compound & symmetry & functional & electrons per atom (filled shells, Cr 3d) & band centre from the Fermi level (filled shells, Cr 3d) [eV] & electrons per atom (filled shells, Pd 4d) & band centre from the Fermi level (filled shells, Pd 4d) [eV] & electrons per atom (filled shells, Pt 5d) & band centre from the Fermi level (filled shells, Pt 5d) [eV] \\
\hline
CrPd5Pt2 & Pbam, orthorhombic & r²SCAN & 4.8 & -2.02 & 9.3 & -2.77 & 9.0 & -3.14 \\